Formula, Space group, Case, Functional, Remark, Result
Sn3Ge2Si, I-4m2, -, PET-OMat-S (machine-learned potential), without LO-TO splitting, highest zone-center phonon 320 cm⁻¹
Sc3Cu2Al7, C2/m, "neutral Al vacancy (6-fold site), 36-atom cell, from the pure elements", DFT-r2SCAN, -, formation energy 1.83 eV
Si7C4Ge3, R3, "neutral Si vacancy (next to 3 C), 42-atom cell, from the pure elements", revTPSS, doubtful: it includes the strain energy of another functional's geometry, formation energy 2.53 eV
Cu3Sn, -, "thin (001)-oriented layer, thickness of about 10 Å, with substitution of the outermost Sn by In", DFT-HSE06, -, theoretical band gap 0.00 eV
Sr3AuSn3, "P-1, No. 2", "neutral Sn monovacancy (next to 2 Sn), vs. pure elements, 28 atoms/cell", DFT-PBEsol, -, formation energy 1.85 eV
EuBrI, "Pnma, No. 62", "neutral I monovacancy, 24-atom host supercell", DFT-HSE06, -, theoretical widest gap near the Fermi level 1.938 eV; theoretical gap between filled and empty levels 0.519 eV; net spin moment of the cell 57 μB; largest spin moment on one atom 6.765 μB
Ta2Nb2Mn, "I4/mmm, No. 139", -, v2-sregTM, -, density of states within about 0.4 eV of the Fermi level 0.879 states/eV per atom
digallium pentatelluride (Ga2Te5), "I4/m, No. 87", "(1 0 1) surface, 20.6 Å thick", DFT-r2SCAN, -, surface energy 0.29 J/m²
MoCuAl4, "I4/mmm, No. 139", "Ge replacing Al, 1 out of 16", DFT-HSE06, -, density of states within about 0.4 eV of the Fermi level 0.170 states/eV per atom
Fr4OCl2(1 0 0) slab, "I4/mmm, No. 139", 14.5 Å thick, DFT-HSE06, -, electron affinity 1.39 eV
NiAu(0 0 1) slab, "P4/nmm, No. 129", 6.9 Å thick, r2SCAN+rVV10, -, theoretical band gap 0.00 eV
Y2AuZn, "P4/mmm, No. 123", "neutral Au monovacancy, 32-atom host supercell", HSE12, -, density of states within about 0.4 eV of the Fermi level 0.455 states/eV per atom
Rb2AgNbS4, -, "thin (010)-oriented layer, thickness of about 14 Å, with substitution of the outermost S by Te", DFT-PBEsol, -, ionization energy 4.84 eV
Ti5Se8, "C2/m, No. 12", -, DFT-PBEsol, -, density of states within about 0.4 eV of the Fermi level 0.621 states/eV per atom
zirconium monosulfide (ZrS), "I41md, No. 109", "Sn replacing Zr, 1 out of 18", MS1, doubtful: it includes the strain energy of another functional's geometry, substitution energy 3.96 eV
ScPtGe, "Pnma, No. 62", -, DFT-PBEsol, -, volume 17.0 Å³ per atom
L12 VRh3, -, "Sb replacing Rh, 1 out of 24", optB88-vdW, -, density of states within about 0.4 eV of the Fermi level 0.882 states/eV per atom
GdYSc2O6, "Pmn21, No. 31", -, DFT-r2SCAN, -, magnetic moment 0.70 μB per atom
V6Mo2Mn, C2/m, "(010) surface, 6.4 Å film", DFT-PBEsol, -, density of states within about 0.2 eV of the Fermi level 1.240 states/eV per atom
MoSn4S10, "C2/m, No. 12", "2D slab, 2-layer", r2SCAN+rVV10, -, density of states within about 0.2 eV of the Fermi level 0.147 states/eV per atom; spin polarisation near the Fermi level 97.90 %; largest spin moment on one atom 1.391 μB
stannite-type Cu2ZnSiTe4, -, "Na replacing Cu, 1 out of 10", MACE-MPA-0 (machine-learned potential), -, substitution energy -0.66 eV
RuPt(11-20) slab, "R-3m, No. 166", 8.1 Å thick, DFT (LDA), -, theoretical band gap 0.00 eV
VNiGe, Pnma, "(001) surface, 7.0 Å film", DFT-r2SCAN, -, mean distance to the nearest neighbour 2.386 Å; distance between the film's outermost nuclei 6.000 Å; shortest distance between two atoms 2.295 Å
PdNiAu6, "I4/mmm, No. 139", -, EAM (force field), -, bulk modulus 169 GPa